First-principles data

DFT (PBEsol) run on PtWHf2 (space group P4/mmm) finished: Θ_D (elastic) = 262.9 K